formula; space group; case; theory; remark; result
amorphous In-Ga-Zn oxide (In:Ga:Zn = 5:1:6); -; "Zn atom (bonded to 4 O; 3.20 Å from the defect) at an O vacancy holding two H (charge +2; as one H on metal and a hydroxyl; the missing O was bonded to 4 Zn; nearest metals Zn at 1.9 Å, Zn at 1.9 Å, Zn at 2.0 Å, Zn at 2.0 Å and Ga at 3.6 Å)"; LAK on r2SCAN geometries; "such values missed their lab check; a learned potential made the glass; the sign means little, as η is near 1"; quadrupole coupling C_Q of ⁶⁷Zn 11.5 MHz
a single Hf adatom on Al(100); -; -; PBEsol; the same calculation in r2SCAN+rVV10 missed its lab check on metal adatoms; adsorption energy from the free atom (negative if bound) -5.214 eV
cubic boron nitride; -; carbon-on-boron substitution complexed with a hydrogen interstitial, charge +1, spin 1/2, about C3v symmetry, nucleus: B with 4 N at 1.53 to 1.57 Å, 3.0 Å from the atom with the most spin, mean of 3 alike; r2SCAN on HSE06 geometries; in a test radical the isotropic part was over 25% off the all-electron value; "isotropic ¹¹B hyperfine coupling a -7.04 MHz; axial ¹¹B hyperfine coupling b (A∥ = a + 2b) 1.11 MHz"
V_O with added N near the a-Al₂O₃/a-InGaZnO₄ interface; -; d_int = 2.5 Å (in a-InGaZnO₄, from interface #2); HSE06; "one site in one model; the glass itself may hold the carrier; the defect moves or rebonds away from this site; includes a wider rearrangement of the stack; an unsure charge correction; this method missed its lab check"; transition level above valence band of amorphous InGaZnO4 (+4/-1) 2.11 eV
(101) surface of α-cristobalite SiO₂ with 4.9 Q³ silanols/nm²; -; band of the Si-O stretch of O bonded to Ru and Si (one mode per cell) at the reacting site after the step O-H* + RuCp2 → O-Ru(C5H5)* + CpH, in-plane cell area of 1.6 nm²; PBEsol; the product may have lower forms; mean length of the stretching bonds 1.605 Å
amorphous In2O3; -; "O atom (neighbours In at 2.08 Å (which has 5 O), In at 2.18 Å (5 O), In at 2.19 Å (5 O), In at 2.27 Å (5 O); 2.58 Å from the defect) at an O vacancy holding one H (charge +1; as H on metal; the missing O was bonded to 4 In; nearest metals In at 1.9 Å, In at 2.2 Å, In at 2.2 Å, In at 2.7 Å and In at 3.4 Å)"; LAK on r2SCAN geometries; "such values missed their lab check; a learned potential made the glass"; "quadrupole coupling C_Q of ¹⁷O -1.24 MHz; field-gradient asymmetry η 0.41"
hydroxylated monoclinic HfO2(-111), with 2.3 terminal OH and 2.3 bridging OH per nm²; -; "band of the Hf-O stretch of O bonded to Hf and Si (mixed with the antisymmetric Hf-O stretch of O bonded to three Hf and Si; Si-O stretch of O bonded to three Hf and Si; one mode per cell) at the reacting site after the step O-H* + Si(nPr)Cl3 → O-Si(nPr)Cl2* + HCl, 1.3 nm² cell"; r2SCAN+rVV10; "not checked against measurements; the product may have lower forms"; infrared intensity (per cell, field normal to the surface) 11 km/mol
rutile GeO2; P42/mnm; Tc on Ge's site, net spin 3 μB at charge 0 and 2 μB at charge -1; HSE06; such barriers missed their lab check, and real ones can be far lower; "classical capture barrier from the configuration-coordinate curves (electron capture at charge 0) 0.07 eV; Marcus capture barrier (electron capture at charge 0) 0.07 eV"